Relaxed structures from a DFT study of a neutral O atom on P's site in clean GaP(110)

They can include metastable forms and reference structures, such as a clean host or a free molecule. Learned potentials proposed many of the starting structures, and made any amorphous part.

A slab (Ga54H12OP53, net moment 1 μB), relaxed in r2SCAN+rVV10 with the first 24 atoms held:
120
Lattice="11.5332 0 0 0 10.8736 0 0 0 30" pbc="T T F"
H 1.922 3.625 6
H 5.767 3.625 6
H 9.611 3.625 6
H 1.922 9.062 6
H 5.767 9.062 6
H 9.611 9.062 6
H 0 0.534 6.114
H 3.844 0.534 6.114
H 7.689 0.534 6.114
H 0 5.97 6.114
H 3.844 5.97 6.114
H 7.689 5.97 6.114
P 0 1.359 7.282
P 3.844 1.359 7.282
P 7.689 1.359 7.282
Ga 1.922 2.718 7.282
Ga 5.767 2.718 7.282
Ga 9.611 2.718 7.282
P 0 6.796 7.282
P 3.844 6.796 7.282
P 7.689 6.796 7.282
Ga 1.922 8.155 7.282
Ga 5.767 8.155 7.282
Ga 9.611 8.155 7.282
Ga 3.845 5.358 9.147
Ga 7.688 5.358 9.147
P 1.924 3.994 9.224
P 5.767 4.012 9.223
P 9.609 3.994 9.224
Ga 0 5.348 9.156
P 1.942 9.445 9.233
P 9.591 9.445 9.233
P 5.767 9.451 9.219
Ga 0 10.785 9.162
Ga 3.867 10.835 9.193
Ga 7.666 10.835 9.193
P 0 1.253 11.099
P 3.891 1.336 11.148
P 7.642 1.336 11.148
Ga 1.919 2.614 11.128
Ga 9.614 2.614 11.128
P 0 6.691 11.093
P 3.864 6.69 11.083
P 7.669 6.69 11.082
Ga 1.929 8.043 11.124
Ga 9.604 8.043 11.124
Ga 5.767 8.069 11.107
Ga 5.767 2.822 11.252
O 5.767 4.265 12.618
Ga 4.043 5.233 12.935
Ga 7.49 5.233 12.934
P 1.994 3.97 13.028
P 9.539 3.97 13.028
Ga 0 5.311 13.01
P 1.934 9.399 13.029
P 5.767 9.404 13.033
P 9.599 9.399 13.029
Ga 0 10.747 13.018
Ga 3.85 10.771 13.025
Ga 7.683 10.771 13.025
P 0 1.236 14.932
Ga 1.933 2.586 14.934
Ga 5.766 2.592 14.912
Ga 9.6 2.586 14.934
P 3.9 6.594 14.888
P 7.633 6.594 14.888
P 0 6.654 14.933
Ga 1.954 7.973 14.902
Ga 5.766 8.021 14.94
Ga 9.579 7.973 14.902
P 3.848 1.227 14.956
P 7.684 1.228 14.955
P 5.766 3.924 16.847
P 1.932 9.342 16.827
P 9.601 9.343 16.827
Ga 0 10.707 16.838
P 1.924 3.942 16.851
P 9.609 3.942 16.851
Ga 0 5.297 16.868
Ga 3.856 5.29 16.86
Ga 7.676 5.29 16.86
P 5.766 9.374 16.855
Ga 3.841 10.726 16.873
Ga 7.692 10.727 16.873
Ga 1.918 2.562 18.75
Ga 9.615 2.562 18.75
P 0 1.181 18.779
P 3.841 1.195 18.804
P 7.692 1.195 18.804
Ga 5.766 2.558 18.757
P 0 6.632 18.804
P 3.846 6.634 18.792
P 7.687 6.634 18.792
Ga 1.922 7.999 18.752
Ga 5.766 8.004 18.759
Ga 9.611 7.999 18.752
P 1.92 3.937 20.685
P 5.766 3.939 20.691
P 9.612 3.937 20.685
P 1.923 9.378 20.682
P 5.766 9.381 20.692
P 9.61 9.378 20.682
Ga 0 5.299 20.782
Ga 3.844 5.299 20.772
Ga 7.689 5.299 20.772
Ga 0 10.738 20.77
Ga 3.843 10.741 20.786
Ga 7.69 10.741 20.786
Ga 1.923 2.192 22.212
Ga 5.766 2.2 22.223
Ga 9.61 2.192 22.212
Ga 1.921 7.631 22.207
Ga 5.766 7.628 22.209
Ga 9.612 7.631 22.207
P 0 1.059 22.819
P 3.844 1.064 22.832
P 7.689 1.064 22.832
P 0 6.501 22.826
P 3.842 6.497 22.819
P 7.69 6.497 22.819
